DFT results

At the DFT (r2SCAN) level, rhombohedral Ga3Ir4Mn (R-3m, no. 166) (remark: the magnetic order is undecided) shows a largest atomic magnetic moment of 3.88 μ_B, a saturation magnetization of 0.00 T, an absolute value of the spin polarization at EF of 0.00 % and an energetic preference for ferromagnetism over the lowest-lying alternative ordering of -2 meV per magnetic atom. At the DFT (r2SCAN) level, orthorhombic GeO3Ru (Cmc21, no. 36) (remark: the magnetic order is undecided) shows a largest atomic magnetic moment of 1.11 μ_B, a saturation magnetization of 0.05 T, an absolute value of the spin polarization at EF of 15 % and an energetic preference for ferromagnetism over the lowest-lying alternative ordering of -5 meV per magnetic atom.